First-principles data

- SnAuPd2 (P4/mmm): HSEsol (remark: doubtful: it relaxed to a cell whose proportions differ from the given one's by over 8%) frequency of the lowest Γ-point optical mode (negative values denote imaginary frequencies) 55.95 cm⁻¹
- Mg2Cd3SeTe4 (Cm): PET-MAD-S 1.6 (machine-learned potential) frequency of the lowest Γ-point optical mode (negative values denote imaginary frequencies) 30.54 cm⁻¹
- ZrGaNi6 (P4/mmm): HSE06 frequency of the lowest Γ-point optical mode (negative values denote imaginary frequencies) 127.7 cm⁻¹
- NiCo2TiSi4 (Pm): SevenNet-0 (machine-learned potential) frequency of the lowest Γ-point optical mode (negative values denote imaginary frequencies) 106.4 cm⁻¹